Calculated properties

- NdRh2P2 (P4/nmm): DFT-r2SCAN (ρλ)_max (worst transport axis) 27.8 ×10⁻¹⁶ Ω m²
- Zr4Ir3 (R-3m): DFT-r2SCAN (ρλ)_max (worst transport axis) 14.9 ×10⁻¹⁶ Ω m²
- ZrTiMn2 (P4/mmm): DFT-r2SCAN (ρλ)_max (worst transport axis) 8.51 ×10⁻¹⁶ Ω m², current spin polarization 19 %
- YZr4Ru5 (P4/mmm): DFT-r2SCAN (ρλ)_max (worst transport axis) 28.5 ×10⁻¹⁶ Ω m²
- MoFeNiPt (I-4m2): DFT-r2SCAN (ρλ)_max (worst transport axis) 16.5 ×10⁻¹⁶ Ω m², current spin polarization -9 %
- YRh2Ir (R-3m): DFT-r2SCAN (ρλ)_max (worst transport axis) 14.3 ×10⁻¹⁶ Ω m²
- MgPd2Bi (P4/mmm): DFT-r2SCAN (ρλ)_max (worst transport axis) 14.4 ×10⁻¹⁶ Ω m²
- MgNi (P63/mmc): DFT-r2SCAN (ρλ)_max (worst transport axis) 15.6 ×10⁻¹⁶ Ω m²
- Al8BC5 (R-3m): DFT-r2SCAN (ρλ)_max (worst transport axis) 203 ×10⁻¹⁶ Ω m²
- ErPt2Sn (P6_3/mmc): DFT-r2SCAN (ρλ)_max (worst transport axis) 25.4 ×10⁻¹⁶ Ω m²
- MgPt7Sb2P2 (I4/mmm): DFT-r2SCAN (ρλ)_max (worst transport axis) 25.4 ×10⁻¹⁶ Ω m²
- Zr3Cu2Si4 (C2/m): DFT-r2SCAN (ρλ)_max (worst transport axis) 38.5 ×10⁻¹⁶ Ω m²